Computed values

With DFT (r2SCAN), we obtain for lithium zinc germanate in #31 a c$_v$ at 298 K of 0.665 J g⁻¹ K⁻¹.
Calculations on HfVO4 in C2/m with r²SCAN+U yield a c$_v$ at 298 K of 0.380 J g⁻¹ K⁻¹.
Calculations on Mg3NiO4 in Cmmm with r²SCAN+U yield a c$_v$ at 298 K of 0.765 J g⁻¹ K⁻¹.
With DFT (r2SCAN), we obtain for wurtzite-derived Mg$_2$SbN$_3$ a c$_v$ at 298 K of 0.507 J g⁻¹ K⁻¹.
Calculations on tellurium trioxide in #182 with DFT (r2SCAN) yield a c$_v$ at 298 K of 0.403 J g⁻¹ K⁻¹.
Calculations on WCa$_2$O$_5$ in #5 with DFT (r2SCAN) yield a c$_v$ at 298 K of 0.443 J g⁻¹ K⁻¹.
Calculations on MnCa$_2$As$_2$ in #36 with DFT (r2SCAN) yield a c$_v$ at 298 K of 0.415 J g⁻¹ K⁻¹.
Calculations on SrGe$_2$P$_2$ in #105 with DFT (r2SCAN) yield a c$_v$ at 298 K of 0.386 J g⁻¹ K⁻¹.
Calculations on CuGaGeS4 in I-4 with DFT (r2SCAN) yield a c$_v$ at 298 K of 0.465 J g⁻¹ K⁻¹.
With DFT (r2SCAN), we obtain for cubic strontium fluoride a c$_v$ at 298 K of 0.539 J g⁻¹ K⁻¹.
With r²SCAN+U+rVV10, we obtain for ferrous iodide in #12 a c$_v$ at 298 K of 0.236 J g⁻¹ K⁻¹.
Calculations on FeK$_2$F$_5$ in #62 with r²SCAN+U yield a c$_v$ at 298 K of 0.767 J g⁻¹ K⁻¹.
Calculations on C$_8$H$_{10}$BrNO in #2 with r²SCAN+rVV10 yield a c$_v$ at 298 K of 0.886 J g⁻¹ K⁻¹.
With DFT (r2SCAN), we obtain for RhKF$_6$ in #148 a c$_v$ at 298 K of 0.650 J g⁻¹ K⁻¹.
With DFT (r2SCAN), we obtain for Sr$_3$P$_6$O$_6$N$_8$ in #147 a c$_v$ at 298 K of 0.536 J g⁻¹ K⁻¹.
Calculations on MgZn2S3 in Cmc21 with DFT (r2SCAN) yield a c$_v$ at 298 K of 0.532 J g⁻¹ K⁻¹.